## tetragonal Sr3AsClBr2 (P4/mmm), +1% biaxial strain in the (001) plane
HSE06 results
calculated Eg^dir: 2.350 eV
direction-averaged hole mass mh (harmonic mean): 0.415 mₑ
strain energy per atom: 1.545 meV/atom
mean in-plane normal stress in the tension-positive convention: 0.804 GPa

## monoclinic Al15La3Si5O37 (Cc)
LDA results
remark: doubtful: it includes the strain energy of another functional's geometry
formation energy per atom: -3.33 eV/atom

## tetragonal Ti-Co-Pt compound Ti6CoPt (I4/mmm)
MS-PBEl results
density of states within about 0.2 eV of the Fermi energy: 1.192 states/eV per atom

## MoRh6Ga (P4/mmm), -1.2% uniaxial strain along [100]
r2SCAN results
density of states within about 0.2 eV of the Fermi energy: 0.604 states/eV per atom
strain energy per atom: 2.468 meV/atom
uniaxial stress σ (positive in tension): -4.882 GPa